Mg₂VO₄ (110) surface [I4₁/amd]
functional: r²SCAN
VBM depth below vacuum: 4.26 eV

Cs₃HSe₂O₈ phase III (001) surface
functional: r²SCAN
VBM depth below vacuum: 5.69 eV

SiAsSe (100) surface [C2/m]
functional: r2SCAN+rVV10
VBM depth below vacuum: 5.02 eV

HgCdO₂ (111̄) surface [C2/m]
functional: r2SCAN+rVV10
VBM depth below vacuum: 5.48 eV

LiBeAs (001) surface [P4/nmm]
functional: r2SCAN+rVV10
VBM depth below vacuum: 3.27 eV

chalcopyrite ZnGeSb2 [I-42d], (110) surface
functional: r2SCAN+rVV10
VBM depth below vacuum: 4.75 eV

Sr₃InP₃ (100) surface [Pnma]
functional: r²SCAN
VBM depth below vacuum: 3.09 eV